Simulation summary

Q: What does DFT-PBEsol give for neutral V_Ag (next to 6 Ag and 6 Cu) in Ag6Cu5Al (Amm2) (36-atom cell, from the pure elements)?
A: The defect formation enthalpy ΔHf is 1.08 eV.

Task: estimate the PET-OMat-S (machine-learned potential) result for a neutral H interstitial in KGa (Pnma) (32-atom cell, Ga-rich).
Answer: defect formation enthalpy ΔHf 0.01 eV

Task: estimate the DFT-HSE06 result for a neutral Si vacancy (site 1 of 5) in Ru8GeSi7 (P4/mmm) (32-atom cell, from the pure elements) (remark: doubtful: it includes the strain energy of another functional's geometry).
Answer: defect formation enthalpy ΔHf 1.69 eV

Task: estimate the PET-OMat-S (machine-learned potential) result for a neutral Sb vacancy in RbAlSbH (R3m) (32-atom cell, from the pure elements).
Answer: defect formation enthalpy ΔHf 2.98 eV